Calculations on an O atom (bonded to 1 Ga and 2 Zn; 3.19 Å from the defect) at interstitial H (charge -1; as H on metal; nearest metals Zn at 1.7 Å, Zn at 1.7 Å, Ga at 2.5 Å, Ga at 3.1 Å and Ga at 3.3 Å) in gallium zinc oxide (amorphous, 2 Ga per 1 Zn) with LAK on r²SCAN geometries (remark: such values missed their lab check; a learned potential made the glass; usually not the lowest form at this charge; includes a lasting rearrangement of the glass) yield a quadrupole coupling C_Q of ¹⁷O of 4.35 MHz.
Calculations on V<sub>O</sub>-V<sub>O</sub> in m-HfO<sub>2</sub> (O sites with 4 Hf ligands, mean bond length 2.20 Å, and 3 Hf ligands, mean bond length 2.08 Å, net spin moment 0 μB when the charge is +2 and 1 μB when it is +1, metastable geometry at charge +2) with r²SCAN (remark: the pair isn't bound at some charges; such energies were too low in their lab check) yield a vertical emission energy if radiative (electron capture at charge +2) of 0.98 eV and a vertical photoionization energy (electron release from charge +1) of 2.55 eV.
Calculations on an ordered monolayer of the thiol C10H5F17S (R-SH → RS* + ½ H2, R = 1H,1H,2H,2H-perfluorodecyl) on bare ZrN(100) (3.82 molecules per nm², 2 per cell) with rev-vdW-DF2 (remark: this kind of calculation missed its lab check) yield a monolayer thickness (from the uncoated surface's top atom to the molecules', not counting H) of 15.3 Å.
With r²SCAN molecular dynamics, we obtain for one impact of a neutral 15 eV Ar atom on (2×1) O overlayer of 0.5 ML coverage on Mo(110), O in threefold hollows (normal incidence (polar angle 0°), impact parameter 0.1 Å to the highest atom (O), 0.10 Å to O 1.1 Å above the top and 1.65 Å to Mo at the top, slab temperature 0 K) (remark: not checked against measurements; one trajectory, not a mean) a kinetic energy of the reflected Ar of 1.80 eV, a share of its energy that the reflected Ar keeps of 12.0 %, an exit angle of the reflected Ar (from the normal) of 7 degrees and a scattering angle of the reflected Ar (from its incident direction) of 173 degrees.
Calculations on an ordered monolayer of the carboxylic acid C11H5F17O2 (R-COOH → RCOO* + ½ H2, R = 1H,1H,2H,2H-perfluorodecyl) on bare Rh(111) (2.68 molecules per nm², 1 per cell) with BEEF-vdW on rev-vdW-DF2 geometries (remark: this kind of calculation missed its lab check; such changes were mostly too negative) yield a change in work function on coating of -0.68 eV.
With HSE06 on r²SCAN geometries, we obtain for an O atom (bonded to 1 In, 1 Ga and 1 Zn; 2.18 Å from the defect) at interstitial H (charge +1; as a hydroxyl; nearest metals Zn at 2.3 Å, Zn at 2.5 Å, Zn at 2.8 Å, Ga at 3.1 Å and Zn at 3.1 Å) in amorphous oxide with a metal composition of In:Ga:Zn = 3:1:2 (remark: such values missed their lab check; a learned potential made the glass) a quadrupole coupling C_Q of ¹⁷O of 4.54 MHz.
Calculations on a Zn atom (bonded to 4 O; to 5 O without the defect; 1.95 Å from the defect) at an O vacancy (charge 0; the missing O was bonded to 2 Ga and 1 Zn; nearest metals Ga at 1.5 Å, Ga at 1.5 Å, Zn at 2.0 Å, Ga at 2.9 Å and Zn at 3.5 Å) in amorphous oxide with a metal composition of In:Ga:Zn = 1:3:2 with HSE06 on r²SCAN geometries (remark: such values missed their lab check; a learned potential made the glass) yield a quadrupole coupling C_Q of ⁶⁷Zn of 35.5 MHz.
With r²SCAN, we obtain for an O vacancy near the interface of HfO2/SiO2 on Si(001) (2.8 Å into the amorphous HfO2 from interface 3, the second interface of SiO2 with HfO2, at a site bonded to 4 Hf) (remark: one site in one model; one charge is only metastable; the defect moves or rebonds away from this site; a nearby site is lower; a lower state of another sort isn't counted; a lower structure may be missing; the same calculation in HSE06 missed its lab check) a transition level above valence band of Si (+2/+1) of 0.82 eV.
Calculations on interstitial Ar in Mo3Al (Pm-3n) (most stable site, Ar next to 3 Mo and 2 Al, Ar taken from Ar gas) with PBEsol on rescaled r²SCAN geometries (remark: not checked against measurements) yield a solution energy (without zero-point energy) of 12.00 eV and a solution energy (with zero-point energy from r2SCAN) of 12.06 eV.
Calculations on gaseous GaMe(OSiMe3) (name: methyl(trimethylsiloxo)gallium) with binary-encounter-Bethe (BEB) theory on G0W0 levels//ωB97X-D3(BJ) (remark: not checked against measurements) yield an electron-impact ionization rate coefficient (Maxwellian electrons, kT = 2 eV) of 6.3e-16 m³/s, an electron-impact ionization rate coefficient (Maxwellian electrons, kT = 3 eV) of 4.7e-15 m³/s, an electron-impact ionization rate coefficient (Maxwellian electrons, kT = 5 eV) of 2.9e-14 m³/s and an electron-impact ionization rate coefficient (Maxwellian electrons, kT = 10 eV) of 1.5e-13 m³/s.
Calculations on an O atom (bonded to 4 In; 3.45 Å from the defect) at interstitial H (charge +1; as a hydroxyl; nearest metals In at 2.6 Å, In at 2.6 Å, In at 2.6 Å, In at 2.7 Å and In at 2.8 Å) in amorphous In2O3 with LAK on r²SCAN geometries (remark: such values missed their lab check; a learned potential made the glass) yield a quadrupole coupling C_Q of ¹⁷O of -2.60 MHz.
With r²SCAN, we obtain for Ag<sub>Zn</sub>-Si<sub>Zn</sub> in ZnO (charge +1, C1 symmetry, local vibrational mode: the highest of 5, mainly a stretch of O-Si) (remark: its lab check passed, but had no case like this) an isotope shift of the harmonic wavenumber (³⁰Si in place of ²⁸Si at the defect's Si) of -12.3 cm-1 and an isotope shift of the harmonic wavenumber (¹⁸O in place of ¹⁶O at an O 1.63 Å from the defect's Si) of -26.6 cm-1.